Simulation summary

formula  case  theory  remark  result
a-InGaZnO (In:Ga:Zn = 2:1:1)  In atom (bonded to 5 O at 2.11 to 2.22 Å), defect-free, quenched sample 5  r2SCAN with semicore states  such values missed their lab check, which had only other elements; a learned potential made the glass  QCC C_Q for In-115 -184 MHz
amorphous In-Zn oxide (In:Zn = 1:2)  In atom (bonded to 5 O at 2.09 to 2.22 Å), defect-free, quenched sample 1  DFT-r2SCAN  such values missed their lab check, which had only other elements; a learned potential made the glass; the sign means little, as η is near 1  QCC C_Q for In-115 259 MHz; electric field gradient asymmetry parameter 0.94
a-InGaZnO (In:Ga:Zn = 1:2:1)  In atom (bonded to 6 O at 2.10 to 2.46 Å), defect-free, quenched sample 4  DFT-r2SCAN  such values missed their lab check, which had only other elements; a learned potential made the glass  QCC C_Q for In-115 -218 MHz; electric field gradient asymmetry parameter 0.18
a-InGaO (In:Ga = 1:1)  In atom (with a share of the trapped electrons; neighbours O at 2.12, 2.14 and 2.16 Å; H at 2.11 Å; nearest metal In at 2.83 Å; 2.11 Å from the defect) at an O vacancy holding one H (charge -1; as H on metal; the missing O was bonded to 2 In and 1 Ga; nearest metals Ga at 1.7 Å, In at 2.3 Å, In at 2.4 Å, Ga at 3.1 Å and In at 3.2 Å)  LAK on r2SCAN geometries  such values missed their lab check, which had only other elements; a learned potential made the glass; metals trap two of the electrons, and in HSE06 such forms are almost never as stable as charge +1; the sign means little, as η is near 1  QCC C_Q for In-115 -278 MHz; electric field gradient asymmetry parameter 0.96
a-InGaZnO4 cooled at a rate of 270 × 10¹² K/s  In atom (bonded to 5 O; to 6 O without the defect; 2.26 Å from the defect) at an O vacancy (charge 0; the missing O was bonded to 2 In, 1 Ga and 1 Zn; nearest metals Ga at 1.6 Å, In at 1.9 Å, Zn at 2.0 Å, In at 2.3 Å and In at 3.6 Å)  HSE06 on r2SCAN geometries  such values missed their lab check, which had only other elements; a learned potential made the glass  QCC C_Q for In-115 234 MHz
a-InZnO (In:Zn = 1:1)  In atom (bonded to 5 O; 3.71 Å from the defect) at an O vacancy holding one H (charge +1; as H on metal; the missing O was bonded to 4 In; nearest metals In at 2.1 Å, In at 2.1 Å, In at 2.4 Å, In at 2.5 Å and In at 3.6 Å)  LAK on r2SCAN geometries  such values missed their lab check, which had only other elements; a learned potential made the glass  QCC C_Q for In-115 353 MHz
a-InGaZnO (In:Ga:Zn = 4:2:3)  In atom (bonded to 4 O; to 5 O without the defect; 3.89 Å from the defect) at an O vacancy (charge +2; the missing O was bonded to 1 In, 1 Ga and 2 Zn; nearest metals Zn at 2.1 Å, In at 2.5 Å, Ga at 2.6 Å, Zn at 2.7 Å and Zn at 3.5 Å)  HSE06 on r2SCAN geometries  such values missed their lab check, which had only other elements; a learned potential made the glass; includes a lasting rearrangement of the glass  QCC C_Q for In-115 275 MHz
a-InGaZnO (In:Ga:Zn = 1:3:2)  In atom (bonded to 5 O; 2.63 Å from the defect) at interstitial H (charge -1; as a hydroxyl; nearest metals Zn at 2.6 Å, In at 2.6 Å, In at 2.7 Å, Ga at 3.0 Å and Ga at 3.1 Å)  LAK on r2SCAN geometries  such values missed their lab check, which had only other elements; a learned potential made the glass; metals trap two of the electrons, and in HSE06 such forms are almost never as stable as charge +1  QCC C_Q for In-115 -436 MHz
a-InGaZnO (In:Ga:Zn = 5:1:3)  In atom (bonded to 6 O; 2.93 Å from the defect) at interstitial H (charge -1; as a hydroxyl; nearest metals Zn at 2.4 Å, In at 2.5 Å, In at 2.6 Å, In at 2.9 Å and In at 3.1 Å)  DFT-r2SCAN  such values missed their lab check, which had only other elements; a learned potential made the glass; it may ionize in a larger cell; metals trap two of the electrons, and in HSE06 such forms are almost never as stable as charge +1; includes a lasting rearrangement of the glass  QCC C_Q for In-115 117 MHz; electric field gradient asymmetry parameter 0.72
a-InGaZnO (In:Ga:Zn = 4:1:1)  In atom (bonded to 5 O at 2.10 to 2.22 Å), defect-free, quenched sample 4  HSE06 on r2SCAN geometries  such values missed their lab check, which had only other elements; a learned potential made the glass  QCC C_Q for In-115 348 MHz
amorphous In-Ga oxide (In:Ga = 2:1)  In atom (bonded to 6 O; 3.86 Å from the defect) at interstitial H (charge -1; as H on metal; nearest metals In at 1.9 Å, In at 1.9 Å, In at 2.8 Å, In at 3.0 Å and In at 3.3 Å)  DFT-r2SCAN  such values missed their lab check, which had only other elements; a learned potential made the glass; usually not the lowest form at this charge; includes a lasting rearrangement of the glass  QCC C_Q for In-115 -180 MHz; electric field gradient asymmetry parameter 0.82
amorphous In-Zn oxide (In:Zn = 2:1)  In atom (bonded to 5 O; 3.77 Å from the defect) at interstitial H (charge +1; as a hydroxyl; nearest metals Zn at 2.4 Å, In at 2.7 Å, In at 2.7 Å, Zn at 2.8 Å and In at 2.9 Å)  DFT-r2SCAN  such values missed their lab check, which had only other elements; a learned potential made the glass; includes a lasting rearrangement of the glass  QCC C_Q for In-115 234 MHz; electric field gradient asymmetry parameter 0.46